DFT results

Within transition-state theory on rev-vdW-DF2//r²SCAN+rVV10, the reaction O-H* + PCl3 → O-PCl2* + HCl on methyl-terminated amorphous SiO2 with residual OH (2.8 Si-CH3 and 1.4 OH per nm²), a model of SiOCH (1.45 nm² cell, gas at 10 Pa) (remark: this method missed its lab check on sticking probabilities; one patch of a glass that a learned potential made; the slab may have a lower form) is found to have a log10 of the net rate per site in s⁻¹, ignoring competing reactions (150 °C) of -11.3, a log10 of the net rate per site in s⁻¹, ignoring competing reactions (250 °C) of -9.2, a log10 of the net rate per site in s⁻¹, ignoring competing reactions (350 °C) of -7.8 and a log10 of the net rate per site in s⁻¹, ignoring competing reactions (450 °C) of -6.7.